Calculated properties

| Formula | Space group | Case | Theory | Remark | ε_zz (z normal to the (0001) plane) [%] |
|---|---|---|---|---|---|
| rhombohedral Ag7Cu | R-3m | -3% biaxial strain parallel to (0001) | r2SCAN | - | 2.753 |
| trigonal Ga8Se5Te3 | P3m1 | +1.5% biaxial strain parallel to (0001) | r²SCAN+D3(BJ) | - | -0.786 |
| rhombohedral Al2Ga5P3Sb4 | R3m | +2% biaxial strain parallel to (0001) | r2SCAN | - | -0.883 |
| hexagonal EuPd5 | P6/mmm | -0.5% biaxial strain parallel to (0001) | PBEsol | - | 0.408 |
| trigonal Cl6CuNiRb2 | P-3m1 | -1% biaxial strain parallel to (0001) | r2SCAN | - | 0.312 |
| rhombohedral As2Ga4In3P5 | R3m | +3% biaxial strain parallel to (0001) | r2SCAN | - | -1.416 |
| hexagonal In3Pd2Y3 | P-62m | -2.4% biaxial strain parallel to (0001) | r2SCAN | - | 3.437 |
| rhombohedral GaIn3Se4 | R3m | +2% biaxial strain parallel to (0001) | HSE06+D3 | - | -0.872 |
| rhombohedral Cu3Se2 | R32 | +3.6% biaxial strain parallel to (0001) | r2SCAN | - | -3.836 |
| AgNi2IO6 | R3 | +1% biaxial strain in the (0001) plane | HSE06 | not the ground state | -0.830 |
| trigonal Bi2O6U | P-3m1 | +1% biaxial strain parallel to (0001) | r2SCAN | - | -1.019 |
| trigonal Nb2Ti3V4 | P-3m1 | +1% biaxial strain parallel to (0001) | r2SCAN | - | -1.141 |